Compound & Symmetry & System & Method & Remark & Relative energy (lowest-energy terrace adatom site set to zero) [eV] \\
\hline
Cu & #225 & Bi impurity on the (111) surface, unreconstructed, with the A step (close-packed, with a square microfacet), on the vicinal (557) surface with terraces 12.4 Å wide, one Bi per 7.6 Å of step, with Bi as an adatom on the terrace, in an hcp hollow & DFT-PBEsol & not checked against measurements; on a coarse k-mesh & 0.03 \\